Calculated properties

* Pd3AuW2 (space group Pmm2, No. 25): r²SCAN volume 15.2 Å³/atom
* Sn2CaSe3 (space group Immm, No. 71), [001]–[010] shear strain: +0.75%: PBEsol elastic strain energy 0.080 meV atom⁻¹, shear stress 0.127 GPa